BiScO3 (R3m); GGA-PBEsol; hole effective mass (harmonic mean over directions): 2.572 m₀
BaYO6I (P312, no. 149); r²SCAN; hole effective mass (harmonic mean over directions): 1.581 m₀; modulus of rigidity (Hill average): 32.63 GPa; Young's modulus E in the Hill approximation: 86.07 GPa; elastic tensor component C11: 168.3 GPa; elastic tensor component C12: 96.28 GPa
C6Al2Cl10N2S4 (P-1, no. 2), at 4.5 GPa; rVV10 (remark: doubtful); hole effective mass (harmonic mean over directions): 3.928 m₀
Ba2SnTe3 (C2/c, no. 15), -1.5% (001) biaxial strain; r²SCAN (remark: doubtful: two programs disagree under PBEsol); hole effective mass (harmonic mean over directions): 0.946 m₀
Al8C2S7O (Cm, no. 8), -0.75% (010) biaxial strain; GGA-PBEsol; hole effective mass (harmonic mean over directions): 1.042 m₀; strain energy: 0.730 meV/atom; mean in-plane stress (negative in compression): -0.792 GPa
Pb2Sn2MgCdS6 (C2, no. 5); TASK; hole effective mass (harmonic mean over directions): 0.355 m₀
CaCu2O2 (I4_1/amd, no. 141); GGA-PBEsol; hole effective mass (harmonic mean over directions): 0.531 m₀
In2Al4As5Sb (P3m1, no. 156), +1% (0001) biaxial strain; r²SCAN; hole effective mass (harmonic mean over directions): 0.258 m₀; strain energy: 2.278 meV/atom; mean in-plane stress (negative in compression): 1.411 GPa